Computed values

ordered In0.5Ga0.5P [P3m1, No. 156]
functional: PET-OMat-S (machine-learned potential)
cell volume per atom: 23.6 Å³/atom

ordered CaZrSe1.5Te1.5 [Amm2, No. 38]
functional: DFT (LDA)
cell volume per atom: 29.6 Å³/atom

CsCeO2 [P4/mmm]
functional: DFT-PBE
cell volume per atom: 23.8 Å³/atom

HgCdPCl [Pmm2, No. 25]
functional: r2SCAN+rVV10
remark: doubtful
harmonic mean of the directional hole effective masses: 0.483 m_e